Simulation summary

Within PET-OMat-S (machine-learned potential), Ca₃Ag₂Zn₂P₄ (space group P3̄m1) is found to have an arithmetic mean of the Voigt and Reuss shear moduli of 36.49 GPa, a Hill-averaged Young's modulus of 92.06 GPa, a second-order elastic constant C11 of 134.7 GPa, a second-order elastic constant C12 of 56.73 GPa, a second-order elastic constant C13 of 30.30 GPa and a second-order elastic constant C33 of 92.67 GPa.
Cd2STe (space group P3m1) was studied in PET-OMAD-S (machine-learned potential), where its arithmetic mean of the Voigt and Reuss shear moduli equals 11.95 GPa, its Hill-averaged Young's modulus equals 33.08 GPa, its second-order elastic constant C11 equals 65.65 GPa, its second-order elastic constant C12 equals 39.42 GPa, its second-order elastic constant C13 equals 34.32 GPa and its second-order elastic constant C33 equals 79.68 GPa.
Within SevenNet-0 (machine-learned potential), HfTiFe₄ (space group F4̄3m) is found to have an arithmetic mean of the Voigt and Reuss shear moduli of 52.33 GPa, a Hill-averaged Young's modulus of 140.9 GPa, a second-order elastic constant C11 of 211.5 GPa, a second-order elastic constant C12 of 123.8 GPa, a second-order elastic constant C44 of 58.91 GPa and a Poisson's ratio ν_H in the Hill approximation of 0.346.
Within SevenNet-0 (machine-learned potential), SrAgGe₃ (space group I4mm) is found to have an arithmetic mean of the Voigt and Reuss shear moduli of 8.05 GPa, a Hill-averaged Young's modulus of 23.04 GPa, a second-order elastic constant C11 of 61.14 GPa, a second-order elastic constant C12 of 50.73 GPa, a second-order elastic constant C13 of 51.74 GPa and a second-order elastic constant C33 of 76.13 GPa.
AlGaS₂ (space group Cm) was studied in PET-OMat-S+D3(BJ) (machine-learned potential), where its arithmetic mean of the Voigt and Reuss shear moduli equals 16.73 GPa, its Hill-averaged Young's modulus equals 41.90 GPa and its Poisson's ratio ν_H in the Hill approximation equals 0.253.
Within PET-MAD-S 1.6 (machine-learned potential), Cd₂HgSTe₂ (space group Imm2) is found to have an arithmetic mean of the Voigt and Reuss shear moduli of 8.11 GPa, a Hill-averaged Young's modulus of 22.89 GPa, a Poisson's ratio ν_H in the Hill approximation of 0.411, a v_L (polycrystal) of 2.943 km/s, a transverse sound velocity v_t of the polycrystalline aggregate of 1.145 km/s and a Debye temperature Θ_D from the average sound velocity of 121.9 K.
Cd4HgTe5 (space group R3m) was studied in Stillinger-Weber (force field), where its arithmetic mean of the Voigt and Reuss shear moduli equals 18.73 GPa, its Hill-averaged Young's modulus equals 49.00 GPa, its second-order elastic constant C11 equals 69.74 GPa, its second-order elastic constant C12 equals 30.23 GPa, its second-order elastic constant C13 equals 27.73 GPa and its second-order elastic constant C33 equals 72.13 GPa.
Within PET-OMat-S (machine-learned potential), La₂NiZn (space group Fm3̄m) is found to have an arithmetic mean of the Voigt and Reuss shear moduli of 12.06 GPa, a Hill-averaged Young's modulus of 33.71 GPa, a second-order elastic constant C11 of 79.95 GPa, a second-order elastic constant C12 of 41.91 GPa, a second-order elastic constant C44 of 8.82 GPa and a Poisson's ratio ν_H in the Hill approximation of 0.397.
Within PET-OMat-S (machine-learned potential), Zn₆S₅Te (space group P3m1) is found to have an arithmetic mean of the Voigt and Reuss shear moduli of 29.33 GPa, a Hill-averaged Young's modulus of 75.47 GPa, a second-order elastic constant C11 of 95.93 GPa, a second-order elastic constant C12 of 39.44 GPa, a second-order elastic constant C13 of 34.06 GPa and a second-order elastic constant C33 of 126.2 GPa.
Within PET-OMAD-S (machine-learned potential), CsCl-type RuHf is found to have an arithmetic mean of the Voigt and Reuss shear moduli of 98.31 GPa, a Hill-averaged Young's modulus of 252.8 GPa, a second-order elastic constant C11 of 373.6 GPa, a second-order elastic constant C12 of 107.9 GPa, a second-order elastic constant C44 of 80.24 GPa and a highest zone-center phonon frequency of the computed cell of 202.0 cm-1.
Within MACE-MPA-0 (machine-learned potential), Ti₂TaCu₃ (space group P2/m) is found to have an arithmetic mean of the Voigt and Reuss shear moduli of 43.18 GPa, a Hill-averaged Young's modulus of 116.7 GPa, a Poisson's ratio ν_H in the Hill approximation of 0.351, a v_L (polycrystal) of 4.603 km/s, a transverse sound velocity v_t of the polycrystalline aggregate of 2.207 km/s and a Debye temperature Θ_D from the average sound velocity of 302.4 K.
CoPtCu (space group P4/nmm) was studied in MACE-MPA-0 (machine-learned potential), where its arithmetic mean of the Voigt and Reuss shear moduli equals 84.18 GPa, its Hill-averaged Young's modulus equals 219.9 GPa, its second-order elastic constant C11 equals 349.2 GPa, its second-order elastic constant C12 equals 83.84 GPa, its second-order elastic constant C13 equals 154.0 GPa and its second-order elastic constant C33 equals 230.3 GPa.
SrPdMg (space group P6̄m2) was studied in SevenNet-l3i5 (machine-learned potential), where its arithmetic mean of the Voigt and Reuss shear moduli equals 9.69 GPa, its Hill-averaged Young's modulus equals 26.76 GPa, its second-order elastic constant C11 equals 59.88 GPa, its second-order elastic constant C12 equals 48.51 GPa, its second-order elastic constant C13 equals 28.03 GPa and its second-order elastic constant C33 equals 36.19 GPa.
Within MACE-MPA-0 (machine-learned potential), Cd₂GeS₄ (space group I4̄2m) is found to have an arithmetic mean of the Voigt and Reuss shear moduli of 12.12 GPa, a Hill-averaged Young's modulus of 32.06 GPa, a second-order elastic constant C11 of 43.04 GPa, a second-order elastic constant C12 of 21.82 GPa, a second-order elastic constant C13 of 26.29 GPa and a second-order elastic constant C33 of 35.48 GPa.
MoNiAl2 (space group P4/mmm) was studied in hybrid DFT (HSE06) (remark: doubtful: differences from other cells or methods may come from unequal k-meshes, smearings or other settings), where its arithmetic mean of the Voigt and Reuss shear moduli equals 98.36 GPa, its Hill-averaged Young's modulus equals 249.5 GPa, its second-order elastic constant C11 equals 276.9 GPa, its second-order elastic constant C12 equals 139.1 GPa, its second-order elastic constant C13 equals 120.6 GPa and its second-order elastic constant C33 equals 299.5 GPa.
CaTiNi2 (space group P4/mmm) was studied in MACE-MPA-0 (machine-learned potential), where its arithmetic mean of the Voigt and Reuss shear moduli equals 35.40 GPa, its Hill-averaged Young's modulus equals 92.63 GPa, its second-order elastic constant C11 equals 138.8 GPa, its second-order elastic constant C12 equals 60.67 GPa, its second-order elastic constant C13 equals 45.81 GPa and its second-order elastic constant C33 equals 143.7 GPa.